NbV2Cr (C2/m) by PET-OMat-S (machine-learned potential) → average volume per atom 14 A^3/atom
GaCl (gallium monochloride) (C2/m), two-dimensional (2D) nanosheet, 4 layers by r2SCAN+D4 → me* 0.50 m₀